| formula | case | method | remark | ⁶⁷Zn quadrupolar coupling constant C_Q [MHz] | ηQ |
|---|---|---|---|---|---|
| InGaZnO4 (amorphous, quench rate = 270 K/ps) | Zn atom (bonded to 5 O and 1 H; to 6 O without the defect; 1.85 Å from the defect) at an O vacancy holding one H (charge +1; as H on metal; the missing O was bonded to 2 In and 2 Zn; nearest metals Zn at 2.0 Å, Zn at 2.0 Å, In at 2.1 Å, Zn at 3.2 Å and Ga at 3.3 Å) | r2SCAN meta-GGA | such values missed their lab check; a learned potential made the glass; includes a lasting rearrangement of the glass; the sign means little, as η is near 1 | -3.9 | 0.91 |